formula; symmetry; case; method; d(Si–N) of the most stretched bond at mean linear strain ε = 0% [Å]; d(Si–N) of the most stretched bond at mean linear strain ε = 0.8% [Å]; d(Si–N) of the most stretched bond at mean linear strain ε = 2% [Å]; d(Si–N) of the most stretched bond at mean linear strain ε = 4% [Å]; d(Si–N) of the most stretched bond at mean linear strain ε = 6% [Å]; d(Si–N) of the most stretched bond at mean linear strain ε = 8% [Å]
silicon nitride; P63/m; β-Si3N4-type phase, under negative hydrostatic pressure; r2SCAN meta-GGA; 1.734; 1.747; 1.767; 1.801; 1.837; 1.873